We ran r²SCAN+rVV10 on R3m InSe(0001) on Ama2 Sr2SnS4(010) and found that its work of interfacial separation is 0.240 J/m², its shortest distance across the interface is 3.11 Å and its interfacial dipole shift is 0.181 eV.